DFT-PBE gives VHfCa<sub>2</sub>O<sub>6</sub> [P4/mmm, No. 123] (remark: doubtful) a largest local spin magnetic moment μ<sub>spin</sub> of 0.652 μB. DFT-PBEsol gives a two-dimensional crystal of Pb<sub>5</sub>CdO<sub>6</sub> (in-plane uniaxial ε = +1%, ⊥ shortest lattice translation) a strain-induced change in total energy of 0.086 meV/atom and a uniaxial stress (tension positive) of 0.083 N/m. DFT-PBEsol predicts that pyrochlore Lu2Hf2O7 [Fd-3m] has a Hill shear modulus of 97.71 GPa, a Hill-averaged Young's modulus of 248.7 GPa, a c<sub>11</sub> of 331.6 GPa, a c<sub>12</sub> of 107.7 GPa and a c<sub>44</sub> of 89.23 GPa. SevenNet-0 (machine-learned potential) predicts that TiZrSr<sub>2</sub>O<sub>6</sub> [P4/mbm, No. 127] has a highest zone-center phonon frequency of the computed cell of 785.8 cm-1 and an energy difference ΔE with respect to the I4/m ordered configuration of 0.697 meV/atom.